Within the RPA on a second structure type (on r²SCAN's orbitals), the magnesium palladium telluride MgPdTe (F-43m) is found to have a relative energy of the PbFCl-type form by the RPA of 58 meV per atom and an absolute RPA energy difference from the PbFCl-type form of 58 meV per atom. Within the RPA on a second structure type (on r²SCAN's orbitals), half-Heusler ZrIrSb is found to have a relative energy of the PbFCl-type form by the RPA of 320 meV per atom and an absolute RPA energy difference from the PbFCl-type form of 320 meV per atom.